Crystal, Symmetry, System, Method, Remark, CBM effective mass [m₀]
ZrSiO4, I41/amd, +3% biaxial strain in the (100) plane, PW91, doubtful, 2.98
SnPbSi2O8, Pmmm, -, LDA, -, 0.25
tetragonal YInF6 (yttrium indium fluoride), "P4/mmm, No. 123", (110) in-plane biaxial strain of -1.5%, r2SCAN, -, 0.59
monoclinic RbLiF2 (rubidium lithium fluoride), "C2/c, No. 15", -, PBEsol, -, 0.54
monoclinic Ga4TeSe2S, "Cm, No. 8", (001) in-plane biaxial strain of +2.4%, rev-vdW-DF2, -, 0.19
trigonal LaGd3O6 (lanthanum gadolinium oxide), "P3m1, No. 156", -, RPBE+U, -, 0.94
tetragonal cadmium silicon diarsenide, "I-42d, No. 122", in the ZnSiAs2 lattice, PBE+D2, -, 0.08
monoclinic Sr2ZrSnO6 (strontium zirconium tin oxide), "C2/m, No. 12", -, PBE, -, 0.50
antifluorite dilithium telluride, "Fm-3m, No. 225", at a pressure of 0.5 GPa, PBE, -, 0.36
tetragonal Sr2HfTiO6 (strontium hafnium titanium oxide), "P4mm, No. 99", -, PBE+rVV10L, doubtful, 0.67
monoclinic Ca2ZnCl6 (calcium zinc chloride), "C2/m, No. 12", -, optB88-vdW, doubtful, 0.64
tetragonal hafnium(IV) oxide, -, "ε_biax = -3.6% in the (100) plane, all other strains zero", PBEsol, -, 0.78
tetragonal dipotassium tetrachloroplatinate, "P4/mmm, No. 123", -, r2SCAN+rVV10, -, 0.84
monoclinic cadmium metavanadate, "C2/m, No. 12", -, PBEsol+U, doubtful, 3.62
rhombohedral BaSc2B2O7, "R32, No. 155", -, r2SCAN+rVV10, -, 0.64
monoclinic Al4P2AsSb, "Cm, No. 8", -, PBE+D3, doubtful, 0.34